Calculated properties

| crystal | symmetry | case | theory | surface energy σ [J m⁻²] |
|---|---|---|---|---|
| HfO2 | P42/nmc | (100) surface, 5.4 Å film | revPBE | 1.5 |
| trigonal ordered GaP0.5As0.5 | No. 156 | (11-20)-oriented surface, slab thickness = 3.9 Å | DFT (LDA) | 0.7 |